[r2SCAN meta-GGA] Na4P2O7 [P212121, orthorhombic]: conduction-band effective mass along c = 0.55 m_e, electron effective mass along [100] = 0.55 m_e, effective electron mass in the b direction = 0.56 m_e
[r2SCAN+rVV10] (NF4)(BF4) (tetrafluoroammonium tetrafluoroborate) [Pbcm, orthorhombic]: conduction-band effective mass along c = 2.8 m_e, effective electron mass in the b direction = 3.9 m_e, electron effective mass along [100] = 9.0 m_e
[r2SCAN+U] BiCoTeO6 [P-31c, trigonal]: electron effective mass in the ab plane = 1.6 m_e, conduction-band effective mass along c = 0.95 m_e
[r2SCAN+U] Na2NiOsO6 [P21/c, monoclinic]: conduction-band effective mass 11° off the bc-plane normal = 1.8 m_e, effective electron mass in the b direction = 2.6 m_e, electron effective mass m_e* at 11° from c = 6.4 m_e
[r2SCAN+rVV10] RbHBrCl [Cm, monoclinic]: effective electron mass at 18° to the [101] direction = 0.40 m_e, effective electron mass in the b direction = 0.48 m_e, effective electron mass at 27° to the [10−1] direction = 0.51 m_e
[r2SCAN meta-GGA] CuPS3 [C2/m, monoclinic]: effective electron mass in the b direction = 0.69 m_e, conduction-band effective mass 11° off the bc-plane normal = 0.82 m_e, electron effective mass m_e* at 11° from c = 2.0 m_e
[r2SCAN+U+rVV10] Cs2CaCrBr6 [C2/m, monoclinic]: effective electron mass in the b direction = 1.4 m_e
[r2SCAN meta-GGA] K2TaF7 [Pnma]: effective electron mass in the b direction = 9.6 m_e
[r2SCAN meta-GGA] CuTaO3F [P-1, triclinic]: electron effective mass m_e* at 7° from c = 7.8 m_e, conduction-band effective mass 7° off the bc-plane normal = 14 m_e
[r2SCAN+rVV10] Cs2RbBr3 [Immm, orthorhombic]: electron effective mass along [100] = 0.38 m_e, effective electron mass in the b direction = 0.39 m_e, conduction-band effective mass along c = 0.39 m_e
[r2SCAN meta-GGA] CaOsF6 [R-3, rhombohedral]: conduction-band effective mass along c = 31 m_e
[r2SCAN+rVV10] Ti(SeO3)2 [R3, rhombohedral]: electron effective mass in the ab plane = 5.3 m_e, conduction-band effective mass along c = 4.6 m_e